First-principles data

HSE06 ΔSCF on r2SCAN+rVV10 geometries run on hydroxylated hexagonal La2O3(0001), with 10.0 OH per nm², surface O atom (bonded to 5 La; 3.2 Å below the surface's top heavy atom; one of 4 alike) (remark: its lab check passed, but had no case like this; one of several forms of this termination; the surface is metastable, as it has a lower form; the substrate's O line converged slowly; a little less sure, as it converged slowly) finished: EB(O 1s) − EB(substrate O 1s) = -0.20 eV
HSE06 ΔSCF on r2SCAN geometries run on amorphous In-Ga-Zn-O (In:Ga:Zn = 1:1:4), O atom (neighbours Ga at 1.86 Å (which has 4 O), Ga at 1.87 Å (4 O), Zn at 1.89 Å (4 O)), defect-free, melt-quenched sample 3 (remark: not checked against measurements; a learned potential made the glass) finished: core-electron binding energy shift ΔCEBE of O 1s from the O mean in the defect-free film = 0.81 eV
PBEsol ΔSCF on HSE06+D3(BJ) geometries run on amorphous Al2O3 on monolayer MoS2, O atom (bonded to 2 Al at 1.68 to 1.72 Å with an angle of 119°; 3.1 Å from the defect's centre; 2.1 Å into the amorphous Al2O3 from the interface) at an O dangling bond (backed by two Al) with added H (charge 0; 1.7 Å into the amorphous Al2O3 from the interface) in a stack (remark: atoms' shifts narrowly missed their lab check; one small model of the interface; includes a wider rearrangement of the stack) finished: O 1s binding energy shift relative to the average inside the defect-free amorphous Al₂O₃ = -0.76 eV, initial-state contribution to the O 1s core-level shift relative to the mean line position inside defect-free amorphous Al₂O₃ = -0.72 eV, O 1s CLS, screening part (ref. mean line inside defect-free a-Al₂O₃) = -0.04 eV
r2SCAN ΔSCF run on amorphous In-Ga-Zn-O (In:Ga:Zn = 3:1:1), O atom (of those within 4 Å) whose 1s level changes most at an O vacancy (charge +2) (remark: not checked against measurements; a learned potential made the glass; without the cell's charged background, about 0.2 eV higher per unit of positive charge; some sites aren't minima in HSE06; some sites include a lasting rearrangement of the glass) finished: O 1s BE shift vs. the defect-free film's O mean (average of 16 sites) = 0.44 eV, O 1s core-level binding energy shift relative to the O average in the defect-free film (minimum over 16 sites) = -0.32 eV, highest O 1s core-level shift among 16 sites, relative to the mean O 1s binding energy of the defect-free film = 1.05 eV, mean core-level binding-energy shift ΔEB of O 1s (3 sites bonded to 2 In and 1 Ga, zero at the O average of the defect-free film) = 0.57 eV, average O 1s binding energy shift of the 3 O atoms coordinated by 3 In, with respect to the O average in the defect-free film = 0.15 eV
HSE06 ΔSCF run on SiO₂/Si(001) (model 2), O atom (bonded to 2 Si at 1.62 to 1.64 Å with an angle of 137°; 2.7 Å from the defect's centre; 0.6 Å into the amorphous SiO2 from the interface) at interstitial H (charge +1; 1.9 Å into the Si from the interface) in a stack (remark: atoms' shifts narrowly missed their lab check; one small model of the interface) finished: O 1s binding energy shift relative to the average inside the defect-free amorphous SiO₂ = 0.06 eV
PBEsol ΔSCF on r2SCAN+rVV10 geometries run on bare CoSi2(111), ending in a Si-Co-Si trilayer, O atom (bonded to O, and to Si and Co of the surface; one of 2 alike) of intact adsorbed O3, coverage 0.91 per nm² (remark: not checked against measurements; at best metastable, as a reacted form is lower) finished: O 1s core-level shift (CLS) in binding energy from O bonded to O in the free O₃ molecule, after addition of the adsorbate-free work function = -4.64 eV
LAK ΔSCF on r2SCAN geometries run on amorphous ternary oxide containing gallium and zinc in a mole ratio of 1 to 2, O atom (of a hydroxyl; neighbours Zn at 2.02 Å (which has 4 O), Zn at 2.05 Å (5 O); H at 0.971 Å; 0.97 Å from the defect) at an O vacancy holding two H (charge +2; as one H on metal and a hydroxyl; the missing O was bonded to 1 Ga and 3 Zn; nearest metals Ga at 1.9 Å, Zn at 1.9 Å, Zn at 2.1 Å, Zn at 2.8 Å and Zn at 3.3 Å) (remark: a learned potential made the glass; without the cell's charged background, about 0.2 eV higher per unit of positive charge) finished: core-electron binding energy shift ΔCEBE of O 1s from the O mean in the defect-free film = 0.94 eV
HSE06 ΔSCF on r2SCAN geometries run on amorphous In-Ga-Zn-O (In:Ga:Zn = 1:3:2), O atom (neighbours Ga at 1.92 Å (which has 4 O), Ga at 1.93 Å (4 O), In at 2.14 Å (5 O); 2.51 Å from the defect) at an O vacancy (charge +2; the missing O was bonded to 1 In and 3 Ga; nearest metals Ga at 2.2 Å, In at 2.3 Å, Ga at 2.5 Å, Ga at 2.6 Å and Ga at 3.0 Å) (remark: not checked against measurements; a learned potential made the glass; without the cell's charged background, about 0.2 eV higher per unit of positive charge) finished: core-electron binding energy shift ΔCEBE of O 1s from the O mean in the defect-free film = 0.71 eV
r2SCAN ΔSCF on r2SCAN+rVV10 geometries run on clean monoclinic ZrO₂(1̄11) surface, O atom (in HO2; bonded to O, and to 2 Zr of the surface) of reacted H2O2 (split into HO2 (on Zr) and H (on O)), coverage 0.75 × 10¹⁴ cm⁻² (remark: not checked against measurements; other products may be lower; less sure, as electrons probably drifted into a level that the hole pulls down) finished: O 1s CLS vs. gaseous H₂O₂ (O site bonded to H and O) = -3.69 eV, final-state (screening) part of the O 1s shift (relative to O bonded to H and O in gaseous H2O2) = -3.27 eV
LAK ΔSCF on r2SCAN geometries run on amorphous In-Ga-Zn-O (In:Ga:Zn = 1:4:1), O atom (neighbours Zn at 1.84 Å (which has 4 O), Ga at 1.92 Å (5 O), Ga at 1.93 Å (5 O); 2.4 Å from the defect) at interstitial H (charge -1; as H on metal; nearest metals Ga at 1.6 Å, Ga at 2.5 Å, In at 2.7 Å, Ga at 2.9 Å and Ga at 3.4 Å) (remark: not checked against measurements; a learned potential made the glass; usually not the lowest form at this charge; without the cell's charged background, about 0.2 eV higher per unit of positive charge) finished: core-electron binding energy shift ΔCEBE of O 1s from the O mean in the defect-free film = -0.76 eV
r2SCAN ΔSCF on HSE06 geometries run on HfO₂ film on the Si(001) substrate, O atom (bonded to 2 Hf at 1.92 to 1.97 Å with an angle of 154°; 5.1 Å into the amorphous HfO2 from the interface) in a stack (remark: atoms' shifts narrowly missed their lab check; one small model of the interface) finished: O 1s binding energy shift relative to the average inside the amorphous HfO₂ = -0.98 eV
r2SCAN ΔSCF run on MgO (Fm3̄m), Mg vacancy, charge -2, atom: O with 5 Mg at 1.98 to 2.05 Å, 2.2 Å from the defect (remark: such values missed their lab check) finished: O 1s core-level shift (CLS) referenced to the ideal bulk crystal = -1.48 eV, O 1s BE shift due to initial-state effects, relative to the perfect lattice = -1.57 eV, final-state term of the O 1s CLS (referenced to the defect-free bulk) = 0.09 eV
HSE06 ΔSCF on r2SCAN geometries run on amorphous In-Ga-Zn-O (In:Ga:Zn = 5:1:3), O atom (neighbours In at 2.09 Å (which has 5 O), In at 2.11 Å (5 O), In at 2.15 Å (5 O); 1.93 Å from the defect) at an O vacancy (charge +2; the missing O was bonded to 4 In; nearest metals In at 2.1 Å, In at 2.4 Å, In at 2.5 Å, In at 2.6 Å and Zn at 3.7 Å) (remark: not checked against measurements; a learned potential made the glass; without the cell's charged background, about 0.2 eV higher per unit of positive charge) finished: core-electron binding energy shift ΔCEBE of O 1s from the O mean in the defect-free film = 0.14 eV
LAK ΔSCF on r2SCAN geometries run on a-InGaZnO₄ (low density, 5.24 g/cc), O atom (neighbours Ga at 1.82 Å (which has 4 O), Ga at 1.91 Å (4 O), Ga at 1.92 Å (4 O); 1.84 Å from the defect) at an O vacancy (charge +2; the missing O was bonded to 1 In and 2 Ga; nearest metals Ga at 1.9 Å, Ga at 2.2 Å, In at 2.7 Å, Ga at 3.2 Å and Zn at 3.5 Å) (remark: not checked against measurements; a learned potential made the glass; without the cell's charged background, about 0.2 eV higher per unit of positive charge) finished: core-electron binding energy shift ΔCEBE of O 1s from the O mean in the defect-free film = 1.11 eV
PBEsol ΔSCF on HSE06 geometries run on a-Y₂O₃/a-SiO₂ stack, O atom (bonded to 2 Si at 1.60 Å with an angle of 138°; 6.1 Å into the amorphous SiO2 from the interface) in a stack (remark: atoms' shifts narrowly missed their lab check; one small model of the interface; includes this model's interface dipole) finished: O 1s binding energy shift relative to the average inside the amorphous Y₂O₃ = 3.44 eV, O 1s XPS shift (initial-state part, referenced to the average peak position inside the amorphous Y₂O₃ film) = 1.50 eV, O 1s binding-energy shift due to final-state effects (reference: average line inside the amorphous Y₂O₃ film) = 1.94 eV
PBEsol ΔSCF on r2SCAN geometries run on beta-Ga2O3 (C2/m), interstitial Li, charge +1, atom: O with 1 Li at 1.75 Å and 3 Ga at 1.89 to 1.99 Å, 1.8 Å from the defect (remark: such values missed their lab check) finished: O 1s binding energy shift with respect to the corresponding site in the pristine bulk = 0.62 eV, O 1s binding energy minus its site-averaged value in the defect-free lattice = 0.40 eV
r2SCAN ΔSCF run on amorphous In-Ga-Zn oxide (In:Ga:Zn = 4:2:3), O atom (of those within 4 Å) whose 1s level changes most at interstitial H (charge -1) (remark: not checked against measurements; a learned potential made the glass; without the cell's charged background, about 0.2 eV higher per unit of positive charge; some sites include a lasting rearrangement of the glass; most sites probably have a lower form) finished: O 1s BE shift vs. the defect-free film's O mean (average of 23 sites) = -0.30 eV, O 1s core-level binding energy shift relative to the O average in the defect-free film (minimum over 23 sites) = -0.94 eV, highest O 1s core-level shift among 23 sites, relative to the mean O 1s binding energy of the defect-free film = 0.58 eV
HSE06 ΔSCF on r2SCAN geometries run on low quartz (SiO₂), Ge–Ge complex (Ge_Si–Ge_Si), charge 0, atom: O with 2 Ge at 1.74 Å, 1.7 Å from the defect (remark: such values missed their lab check) finished: O 1s core-level shift (CLS) referenced to the ideal bulk crystal = -0.25 eV
PBEsol ΔSCF on r2SCAN geometries run on corundum (Al₂O₃), Te on the O site, charge 0, atom: O with 4 Al at 1.74 to 2.07 Å, 3.9 Å from the defect (remark: such values missed their lab check) finished: O 1s core-level shift (CLS) referenced to the ideal bulk crystal = 0.52 eV
HSE06 ΔSCF run on amorphous HfO2 on amorphous In3GaZn2O8, O atom (bonded to 1 Ga at 1.80 Å, 1 Zn at 1.95 Å and 1 In at 2.14 Å; 3.0 Å from the defect's centre; 1.7 Å into the amorphous In3GaZn2O8 from the interface) at an O vacancy with added F (charge +1; 0.6 Å into the amorphous In3GaZn2O8 from the interface) in a stack (remark: atoms' shifts narrowly missed their lab check; one small model of the interface; includes a wider rearrangement of the stack) finished: O 1s core-level shift relative to the same atom in the defect-free structure = -0.40 eV
HSE06 ΔSCF on r2SCAN+rVV10 geometries run on p(2×2) asymmetric-dimer reconstruction of clean Si(100), O atom (bonded to C, and to Si of the surface) of intact adsorbed acetic acid, coverage 0.85 × 10¹⁴ cm⁻² (remark: not checked against measurements) finished: ΔBE(O 1s) vs. O bonded to C in AcOH(g) = -2.16 eV
LAK ΔSCF on r2SCAN geometries run on amorphous In-Ga-Zn-O (In:Ga:Zn = 5:1:6), O atom (neighbours Zn at 1.90 Å (which has 4 O), Zn at 1.91 Å (4 O), Zn at 1.98 Å (4 O)), defect-free, melt-quenched sample 3 (remark: not checked against measurements; a learned potential made the glass) finished: core-electron binding energy shift ΔCEBE of O 1s from the O mean in the defect-free film = 0.15 eV
HSE06 ΔSCF on r2SCAN geometries run on amorphous In₂O₃ (a-In₂O₃), O atom (of a hydroxyl; neighbours In at 2.14 Å (which has 5 O), In at 2.25 Å (6 O); H at 0.989 Å; 0.99 Å from the defect) at interstitial H (charge +1; as a hydroxyl; nearest metals In at 2.7 Å, In at 2.7 Å, In at 2.8 Å, In at 3.1 Å and In at 3.3 Å) (remark: a learned potential made the glass; includes a lasting rearrangement of the glass; without the cell's charged background, about 0.2 eV higher per unit of positive charge) finished: core-electron binding energy shift ΔCEBE of O 1s from the O mean in the defect-free film = 1.23 eV
r2SCAN ΔSCF on HSE06 geometries run on Hf₀.₅Zr₀.₅O₂/SiO₂ bilayer on (001) silicon, O atom (bonded to 2 Si at 1.65 to 1.66 Å with an angle of 139°; 2.6 Å from the defect's centre; 2.9 Å into the amorphous SiO2 from the Si/SiO2 interface at the channel's upper face) at an O vacancy (charge 0; 2.2 Å into the amorphous SiO2 from the Si/SiO2 interface at the channel's upper face) in a stack (remark: atoms' shifts narrowly missed their lab check; one small model of the interface) finished: O 1s core-electron binding energy (CEBE) minus its mean inside the amorphous SiO₂ on the channel's top face without the defect = -0.40 eV